Computed values

KBOF3 (P-1)
functional: BSE on r2SCAN
O K-edge linear dichroism: 17.40 Mb
Bethe-Salpeter exciton binding energy Eb of the first O 1s absorption peak: 7.8 eV

(NO)(B2F7) (P1)
functional: BSE on r2SCAN
O K-edge linear dichroism: 15.63 Mb
Bethe-Salpeter exciton binding energy Eb of the first O 1s absorption peak: 8.4 eV

SbNOF6 (P-1)
functional: BSE on r2SCAN
O K-edge linear dichroism: 15.33 Mb
Bethe-Salpeter exciton binding energy Eb of the first O 1s absorption peak: 7.8 eV

Na2Ca(O2)2 (Immm)
functional: BSE on r2SCAN
O K-edge linear dichroism: 16.28 Mb
Bethe-Salpeter exciton binding energy Eb of the first O 1s absorption peak: 4.8 eV

NbNOF6 (P42cm)
functional: BSE on r2SCAN
O K-edge linear dichroism: 14.56 Mb
Bethe-Salpeter exciton binding energy Eb of the first O 1s absorption peak: 7.7 eV

Li4Ca(O2)3 (P-6c2)
functional: BSE on r2SCAN
O K-edge linear dichroism: 16.15 Mb
Bethe-Salpeter exciton binding energy Eb of the first O 1s absorption peak: 4.6 eV

(NO)(BF4) (Pnma)
functional: BSE on r2SCAN
O K-edge linear dichroism: 12.94 Mb
Bethe-Salpeter exciton binding energy Eb of the first O 1s absorption peak: 7.6 eV

Ca4(O2)F6 (P63/mmc)
functional: BSE on r2SCAN
O K-edge linear dichroism: 16.65 Mb
Bethe-Salpeter exciton binding energy Eb of the first O 1s absorption peak: 6.1 eV